First-principles data

At the r²SCAN ΔSCF on r²SCAN+rVV10 geometries level, a C atom (bonded to H, 2 C and Pt; one of 3 alike) of intact adsorbed Pt(MeCp)Me3 on bare, unpassivated (0001) surface of the α polymorph of Al2O3 (θ = 0.73 nm⁻²) (remark: not checked against measurements) shows a core-level C 1s binding-energy shift (relative to C bonded to H, 2 C and Pt in gaseous Pt(MeCp)Me3, 1.41, 1.43 and 2.33 Å from its heavy neighbours) of -0.05 eV, an initial-state part of the C 1s shift (relative to C bonded to H, 2 C and Pt in gaseous Pt(MeCp)Me3, 1.41, 1.43 and 2.33 Å from its heavy neighbours) of 0.73 eV and a final-state (screening) part of the C 1s shift (relative to C bonded to H, 2 C and Pt in gaseous Pt(MeCp)Me3, 1.41, 1.43 and 2.33 Å from its heavy neighbours) of -0.78 eV.
At the HSE06 ΔSCF level, a C atom (bonded to 3 Si at 1.78 to 1.79 Å; 3.1 Å from the defect's centre; 0.8 Å into the 4H-SiC from the interface at the C face (000-1) of 4H-SiC) at a C dangling bond (backed by three Si) with added F (charge -2; 0.1 Å into the 4H-SiC from the interface at the C face (000-1) of 4H-SiC) in a stack of model 3 of a 4H-SiC slab with SiO2-covered polar surfaces (remark: atoms' shifts narrowly missed their lab check; one small model of the interface) shows a core-level C 1s binding-energy shift (relative to the mean line inside the 4H-SiC without the defect) of -2.59 eV.
According to r²SCAN ΔSCF on r²SCAN+rVV10 geometries, a C atom (in C4H10Al; bonded to 3 H and C; one of 2 alike) of reacted AlEt3 (split into C4H10Al (on O) and C2H5 (on Mo)) on Mo(110) with one threefold-site O atom per two top-layer Mo atoms (2×1 periodicity) (θ = 0.89 nm⁻²) (remark: not checked against measurements; other products may be lower) has a core-level C 1s binding-energy shift (relative to C bonded to 3 H and C in gaseous AlEt3, after adding the adsorbate-free surface's work function) of -1.03 eV, an initial-state part of the C 1s shift (relative to C bonded to 3 H and C in gaseous AlEt3, after adding the adsorbate-free surface's work function) of 0.80 eV and a final-state (screening) part of the C 1s shift (relative to C bonded to 3 H and C in gaseous AlEt3, after adding the adsorbate-free surface's work function) of -1.83 eV.
According to PBEsol ΔSCF on r²SCAN+rVV10 geometries, a C atom (in C5H5Co; bonded to H, 2 C and Co; one of 5 alike) of reacted CoCp(CO)2 (split into C5H5Co (on Ir) and 2 × CO (on Ir)) on adsorbate-free Ir(111) (θ = 0.98 nm⁻²) (remark: not checked against measurements; other products may be lower) has a core-level C 1s binding-energy shift (relative to C bonded to H, 2 C and Co in gaseous CoCp(CO)2, after adding the adsorbate-free surface's work function) of -1.34 eV.
At the RPBE ΔSCF on r²SCAN+rVV10 geometries level, a C atom (in C4H10AlO; bonded to H, O and 2 C) of reacted AlMe2(OiPr) (split into C4H10AlO (on Al and Ru) and CH3 (on Ru)) on bare RuAl(110) (coverage 1.00 per nm²) (remark: not checked against measurements; other products may be lower) shows a core-level C 1s binding-energy shift (relative to C bonded to H, O and 2 C in gaseous AlMe2(OiPr), after adding the adsorbate-free surface's work function) of -0.63 eV.
According to RPBE ΔSCF on r²SCAN+rVV10 geometries, a C atom (bonded to 3 H and C) of intact adsorbed EtOH on adsorbate-free Cu(111) (θ = 1.14 nm⁻²) (remark: not checked against measurements; the hole is probably overscreened in this small cell) has a core-level C 1s binding-energy shift (relative to C bonded to 3 H and C in gaseous EtOH, after adding the adsorbate-free surface's work function) of -0.95 eV.
According to HSE06 ΔSCF on r²SCAN+rVV10 geometries, a C atom (in C2H6AlO; bonded to 2 H, C and Al) of the adsorbed product of the step O-AlEt2* + H2O → O-AlEt(OH)* + C2H6 (earlier: AlEt3 monomer binds at O-H and loses Et as C2H6) on α-cristobalite SiO2 (101) with silanol number αOH = 4.9 nm⁻² (single silanols) (θ = 0.61 nm⁻²) (remark: not checked against measurements; the product may have lower forms) has a core-level C 1s binding-energy shift (relative to C bonded to 2 H, C and Al in gaseous AlEt3) of -0.27 eV.
At the r²SCAN ΔSCF on r²SCAN+rVV10 geometries level, a C atom (bonded to O and 2 C, and to O of the surface) of intact adsorbed hexafluoroacetylacetone (enol) on bare a-InGaZnO4 (θ = 0.86 nm⁻²) (remark: not checked against measurements; one small patch, and a learned potential made the glass; at best metastable, as a reacted form is lower; a bond of the surface opens) shows a core-level C 1s binding-energy shift (relative to C bonded to O and 2 C in gaseous Hhfac, 1.31, 1.36 and 1.52 Å from its heavy neighbours) of 0.26 eV, an initial-state part of the C 1s shift (relative to C bonded to O and 2 C in gaseous Hhfac, 1.31, 1.36 and 1.52 Å from its heavy neighbours) of 1.14 eV and a final-state (screening) part of the C 1s shift (relative to C bonded to O and 2 C in gaseous Hhfac, 1.31, 1.36 and 1.52 Å from its heavy neighbours) of -0.88 eV.
At the r²SCAN ΔSCF on r²SCAN+rVV10 geometries level, a C atom (bonded to H and 2 C, and to Si of the surface; one of 3 alike) of intact adsorbed aniline on pristine (010) facet of Pnma NiSi (smallest lattice constant b) (θ = 0.89 nm⁻²) (remark: not checked against measurements; the thin slab distorts; the surface is metastable, as it has a lower form) shows a core-level C 1s binding-energy shift (relative to C bonded to H and 2 C in gaseous aniline, 1.39 and 1.40 Å from its heavy neighbours, after adding the adsorbate-free surface's work function) of -0.33 eV, an initial-state part of the C 1s shift (relative to C bonded to H and 2 C in gaseous aniline, 1.39 and 1.40 Å from its heavy neighbours, after adding the adsorbate-free surface's work function) of 1.95 eV and a final-state (screening) part of the C 1s shift (relative to C bonded to H and 2 C in gaseous aniline, 1.39 and 1.40 Å from its heavy neighbours, after adding the adsorbate-free surface's work function) of -2.28 eV.
According to HSE06 ΔSCF on r²SCAN+rVV10 geometries, a C atom (bonded to 3 H and C) of intact adsorbed Si(nPr)(OMe)3 on hydroxylated monoclinic HfO2(-111), with 2.3 terminal OH and 2.3 bridging OH per nm² (coverage 0.76 per nm²) (remark: not checked against measurements) has a core-level C 1s binding-energy shift (relative to C bonded to 3 H and C in gaseous Si(nPr)(OMe)3) of -0.61 eV.
At the RPBE ΔSCF on r²SCAN+rVV10 geometries level, a C atom (bonded to H and 2 C; one of 5 alike) of intact adsorbed aniline on Si-terminated bare CoSi2(111) surface (outermost trilayer Si-Co-Si) (θ = 0.91 nm⁻²) (remark: not checked against measurements) shows a core-level C 1s binding-energy shift (relative to C bonded to H and 2 C in gaseous aniline, 1.39 and 1.39 Å from its heavy neighbours, after adding the adsorbate-free surface's work function) of -0.47 eV.
At the r²SCAN ΔSCF on r²SCAN+rVV10 geometries level, a C atom (in C6H23HfN6Ti; bonded to 3 H and N; one of 6 alike) of the adsorbed product of the step Hf-N-H* + Ti(NMe2)4 → Hf-N-Ti(NMe2)3* + HNMe2 (earlier: HfCl4 binds at N-H and loses Cl as HCl, then NH3 replaces the grafted group's Cl with NH2, releasing HCl (three times)) on β-Si3N4(0001) with 6.0 NH2 and 6.0 NH per nm² (coverage 0.67 per nm²) (remark: not checked against measurements; the product may have lower forms) shows a core-level C 1s binding-energy shift (relative to C bonded to 3 H and N in gaseous Ti(NMe2)4) of -1.89 eV, an initial-state part of the C 1s shift (relative to C bonded to 3 H and N in gaseous Ti(NMe2)4) of -0.99 eV and a final-state (screening) part of the C 1s shift (relative to C bonded to 3 H and N in gaseous Ti(NMe2)4) of -0.90 eV.